Compound & Case & Method & Remark & Result \\
\hline
bixbyite scandium oxide & complex formed by a vacancy on the scandium sublattice and aluminum replacing scandium, in its lowest form at each charge & hybrid DFT (HSE06) & the supercell may bias an open shell's anisotropy; not checked against measurements & lowest principal value of the elastic dipole (positive if it expands the crystal) (charge 0) -9.8 eV; middle principal value of the elastic dipole (positive if it expands the crystal) (charge 0) -3.7 eV; highest principal value of the elastic dipole (positive if it expands the crystal) (charge 0) -1.0 eV \\
SiH₄* dissociation to SiH₃* + H* on O/Ru(101̄5) with 8.9 O atoms/nm² & 1.35 nm² cell & RPBE//rev-vdW-DF2 & not checked against measurements; the layer rearranges into a higher form than its reference, and a lower one may exist; it may split as it lands; the search may have missed a lower arrangement of the layer & reaction energy (each species adsorbed separately) -0.50 eV \\